First-principles data

crystal, case, functional, remark, result
supported 6-atom Ru cluster on hydroxylated m-HfO2(-111) bearing 2.3 terminal and 2.3 bridging OH groups per square nanometre, "most stable structure located, not reacted with the substrate", r2SCAN+rVV10, this method missed its lab check; rests on an intact structure that is metastable against reacting with the surface, "energy per atom relative to the bulk metal 2.47 eV; cohesive energy per atom of the adsorbed cluster, including its bonding to the surface, vs. free atoms (positive = bound) 4.20 eV; E_frag (4 + 2 atoms, fragments adsorbed) 4.00 eV; E_frag (3 + 3 atoms, fragments adsorbed) 4.17 eV"
Fe_2 cluster on monolayer MoTe2, "most stable structure located, not reacted with the substrate", DFT-PBEsol, the same calculation in r2SCAN+rVV10 missed its lab check; an atom lies within the surface; rests on an intact structure that is metastable against reacting with the surface, "energy per atom relative to the bulk metal 2.42 eV; cohesive energy per atom of the adsorbed cluster, including its bonding to the surface, vs. free atoms (positive = bound) 3.24 eV"